1. Ag1 As1 C1 O1 (space group P2₁/m): LDA (remark: doubtful) ε∞ (isotropic average) 6.291, n∞ (orientational average) 2.508
2. ordered Cs₀.₇₅K₀.₂₅H (space group Pm3̄m): PBEsol ε∞ (isotropic average) 3.192, n∞ (orientational average) 1.787, birefringence (ne − no) 0.000
3. chalcopyrite zinc silicon phosphide (space group I4̄2d), external pressure of 5 GPa: PBEsol (remark: doubtful) ε∞ (isotropic average) 10.78, n∞ (orientational average) 3.283 [measured: ZnSiP2 (I-42d) at ambient pressure: electronic permittivity 9.6 (in the basal plane), refractive index 3.06 (at 900 nm, in the basal plane, 300 K)]
4. ordered MgS₀.₂Se₀.₈ (space group Immm): AK13 ε∞ (isotropic average) 4.927, n∞ (orientational average) 2.220
5. In2 S2 Se1 (space group R3̄m): SG4 (remark: doubtful) ε∞ (isotropic average) 9.948, n∞ (orientational average) 3.154
6. Cd1 Cu2 Hf1 Se2 Te2 (space group Fmm2), biaxially strained by +1% in the (001) plane: PBEsol (remark: doubtful) ε∞ (isotropic average) 10.81, n∞ (orientational average) 3.288
7. BeZnSi2Sb4 (space group I-4): AK13 ε∞ (isotropic average) 11.91, n∞ (orientational average) 3.451
8. RbP3 (space group I4/mcm): r²SCAN ε∞ (isotropic average) 4.536, n∞ (orientational average) 2.130
9. Br6 Ca1 Li2 Pb1 (space group R3): r²SCAN ε∞ (isotropic average) 3.607, n∞ (orientational average) 1.899, birefringence (ne − no) -0.023
10. Li2SrBr4 (space group C2/m): r²SCAN ε∞ (isotropic average) 2.706, n∞ (orientational average) 1.645
11. Cd1 Te3 Zn2 (space group Cmc2₁): PBEsol (remark: doubtful) ε∞ (isotropic average) 8.759, n∞ (orientational average) 2.960
12. InTaO₄ (indium tantalate) (space group C2/m): AK13 ε∞ (isotropic average) 3.751, n∞ (orientational average) 1.937
13. Bi1 Br3 I3 Na2 Tl1 (space group P1): r²SCAN ε∞ (isotropic average) 4.185, n∞ (orientational average) 2.046
14. Mg2 O7 Sb2 (space group C2/m): r²SCAN ε∞ (isotropic average) 3.208, n∞ (orientational average) 1.791
15. ordered Cs₀.₅Rb₀.₅AgS (space group P4mm): PBEsol+D4 (remark: doubtful) ε∞ (isotropic average) 6.096, n∞ (orientational average) 2.469
16. Al5C3N (space group P63mc), +1% biaxial strain in the (0001) plane: AK13 ε∞ (isotropic average) 6.391, n∞ (orientational average) 2.528
17. BAl2As2Sb (space group Pm): PBEsol (remark: doubtful) ε∞ (isotropic average) 11.13, n∞ (orientational average) 3.337
18. Be1 F1 H1 (space group I2₁2₁2₁): PBEsol ε∞ (isotropic average) 2.162, n∞ (orientational average) 1.470
19. Ag2 Se3 Si1 (space group P2₁/c), in the unit cell of Ag₂SiS₃: PBEsol (remark: doubtful) ε∞ (isotropic average) 10.57, n∞ (orientational average) 3.251
20. K1 Li2 S4 Sb1 (space group I4̄2m): r2SCAN+D3(BJ) ε∞ (isotropic average) 4.217, n∞ (orientational average) 2.054, birefringence (ne − no) -0.010
21. Lu2Ti2O7 (space group C2/m): PBEsol ε∞ (isotropic average) 4.344, n∞ (orientational average) 2.084
22. Ba2 La2 O2 S3 (space group C2/m): r2SCAN+D3(BJ)-ATM ε∞ (isotropic average) 4.582, n∞ (orientational average) 2.140
23. Ge1 K2 Se1 Te1 (space group P2₁/m): PBEsol (remark: doubtful) ε∞ (isotropic average) 6.767, n∞ (orientational average) 2.601
24. Tl2CdZnF6 (space group P4/mmm): PBEsol ε∞ (isotropic average) 3.393, n∞ (orientational average) 1.842, birefringence (ne − no) 0.003, softest optical mode frequency at q = 0 (negative if unstable) -37.89 1/cm